DFT results

r2SCAN+rVV10 gives the removal of one surface atom as SiF(g) on Si(100) 2×1 with each dimer OH-capped on one atom and H-capped on the other, the OH-capped atoms all on the same side of the row, and 2.5 F per nm² substituted for OH (simulation cell with a 1.18 nm² cross-section parallel to the surface) (remark: not checked against measurements; an upper bound) a removal energy (at the easiest site found, with any ligands taken from the surface) of 6.16 eV.